{"compound": "Cu4SiGeS6", "space_group": "P1", "method": "HSE06", "computed minimum direct band gap [eV]": 1.633}
{"compound": "orthorhombic AtIBr2", "space_group": "Cmc21", "method": "HISS+SOC", "computed minimum direct band gap [eV]": 1.727}
{"compound": "orthorhombic CO2", "space_group": "Pbcn", "method": "DD-r²SCANH", "computed minimum direct band gap [eV]": 12.04}
{"compound": "orthorhombic Ca2BiInS5", "space_group": "Cmc21", "system": "at 2 GPa", "method": "HSE06", "computed minimum direct band gap [eV]": 2.805}
{"compound": "trigonal TiSnPtS6", "space_group": "P3m1", "system": "(0001)-plane biaxial strain: +0.8%", "method": "TASK", "computed minimum direct band gap [eV]": 0.715}
{"compound": "tetragonal ordered RbO4I0.5Br0.5", "space_group": "I-4m2", "system": "same cell size and shape as Cs2O8IBr", "method": "DD-r²SCANH", "computed minimum direct band gap [eV]": 7.426}
{"compound": "hexagonal Sc2AlBN4", "space_group": "P-6m2", "method": "PBEsol", "computed minimum direct band gap [eV]": 0.759}
{"compound": "monoclinic C8H6Se2", "space_group": "P21/c", "system": "at 3 GPa", "method": "HLE17", "computed minimum direct band gap [eV]": 2.477}
{"compound": "orthorhombic ordered CdS0.25Se0.75", "space_group": "Pmm2", "method": "DD-PBE0", "computed minimum direct band gap [eV]": 1.633}
{"compound": "tetragonal Mg3BN3", "space_group": "P4/mmm", "system": "(001)-plane biaxial strain: +2%", "method": "LDA", "remark": "doubtful: the gap is so narrow that the bands may be crossed or inverted", "computed minimum direct band gap [eV]": 0.316}
{"compound": "orthorhombic ScInSi2O7", "space_group": "Imma", "system": "(001)-plane biaxial strain: -1%", "method": "HSE06", "computed minimum direct band gap [eV]": 5.306}
{"compound": "monoclinic C6H14N4O6", "space_group": "P21/c", "method": "r²SCANh", "computed minimum direct band gap [eV]": 4.436}